Q: What does DFT-HSE06 give for YScAg4 [C2/m] (remark: without LO-TO splitting)?
A: The highest zone-center phonon is 221 cm-1.

Q: What does DFT-HSE06 give for CaAl2O4 [P21/m] (+0.8% biaxial strain in the (001) plane) (remark: without LO-TO splitting)?
A: The highest zone-center phonon is 729 cm-1.

Task: estimate the DFT-PBEsol result for In4Al4NAs7 [R3m] (remark: without LO-TO splitting).
Answer: highest zone-center phonon 686 cm-1

Q: What does DFT (LDA) give for IrNiCu [I4mm] (10 GPa) (remark: without LO-TO splitting)?
A: The highest zone-center phonon is 298 cm-1.

Q: What does r²SCAN+D4 give for Ba2HgO2Br2 [C2/m] (uniaxially strained by +2.4% along [001]) (remark: without LO-TO splitting)?
A: The highest zone-center phonon is 588 cm-1.

Q: What does PET-OMAD-S (machine-learned potential) give for PbSiS4 [I-4] (remark: without LO-TO splitting)?
A: The highest zone-center phonon is 523 cm-1.

Task: estimate the PET-OMAD-S (machine-learned potential) result for KTe [Pbam] (remark: without LO-TO splitting).
Answer: highest zone-center phonon 149 cm-1

Q: What does MACE-MPA-0 (machine-learned potential) give for Nb2Si3C5 [P3m1] (remark: without LO-TO splitting)?
A: The highest zone-center phonon is 708 cm-1.